Simulation summary

Mo2IrRh (P4/mmm, tetragonal) / DFT (PBEsol) / resistivity times mean free path, ρλ (mean over directions) 7.345 10⁻¹⁶ Ω m² / resistivity times mean free path, ρλ (in the basal plane) 6.996 10⁻¹⁶ Ω m² / resistivity times mean free path, ρλ (along c) 8.159 10⁻¹⁶ Ω m² / Poisson's ratio (Hill average) 0.259 / longitudinal speed of sound in a polycrystal 6.338 km/s / transverse speed of sound in a polycrystal 3.617 km/s
SrGe2Br6 (C2/m, monoclinic) / r2SCAN+rVV10 / formation energy -1.35 eV/atom
Ta2TiMo9 (Immm, orthorhombic) / DFT (r2SCAN) / volume 16.0 Å³/atom
LaMn2Ge2N (Cmmm, orthorhombic), -2% isotropic strain within the (001) plane / DFT (PBEsol) / density of states within about 0.4 eV of the Fermi level 0.709 states/eV per atom / highest zone-centre vibration of the computed cell 605.0 cm⁻¹ / largest spin moment on one atom 1.870 μB / energy relative to the unstrained cell 10.18 meV/atom / mean in-plane stress, positive in tension -5.580 GPa
GaBr2I (C2/m, monoclinic) / TASK / electron effective mass 0.61 m_e
IrCd2 (Fm-3m, cubic) / hybrid DFT (HSE06) (remark: doubtful: it includes the strain energy of another functional's geometry) / formation energy 0.29 eV/atom
HfZr3CN3 (Pmm2, orthorhombic) / PET-OMat-S (machine-learned potential) / shear modulus (Hill average) 144.7 GPa / Young's modulus (Hill average) 359.9 GPa / Poisson's ratio (Hill average) 0.244 / longitudinal speed of sound in a polycrystal 7.057 km/s / transverse speed of sound in a polycrystal 4.108 km/s / elastic Debye temperature 588.5 K
B5N4Sb (Imm2), on the lattice of B5N4As / DFT (PBEsol) / theoretical band gap 0.00 eV
TiNb2Mn3 (P4/mmm, tetragonal), uniaxial strain ∥ [100]: -1% / AM05 / magnetic moment 0.07 μB/atom
ZrIr2Zn (P4/mmm, tetragonal), (110)-plane biaxial strain: +1.5%, cell clamped out of plane / DFT (r2SCAN) (remark: without LO-TO splitting) / highest zone-center phonon 211 cm-1
NaLiSO4 (I-4) / MACE-MPA-0 (machine-learned potential) (remark: without LO-TO splitting) / highest zone-center phonon 1034 cm-1
monoclinic AlNbO4, +3% [010] uniaxial strain, lateral dimensions fixed / DFT (PBEsol) (remark: without LO-TO splitting) / highest zone-center phonon 905 cm-1